* GaSc3O (Pm-3m, No. 221), neutral O vacancy defect (Vac_O), 40-atom cell, from the pure elements: DFT-PBEsol formation energy E_f 6.88 eV